Simulation summary

When a tungsten atom occupying a calcium lattice site (W(Ca)) in fluorite CaF2 is calculated with HSE06, the W–F nearest-neighbour bond length for charge +4 is 1.89 Å, the off-center distance of the W dopant, charge state +4 is 0.03 Å, the W–F nearest-neighbour bond length for charge +3 is 1.98 Å, the off-center distance of the W dopant, charge state +3 is 0.03 Å, the W–F nearest-neighbour bond length for charge +2 is 2.09 Å and the off-center distance of the W dopant, charge state +2 is 0.00 Å.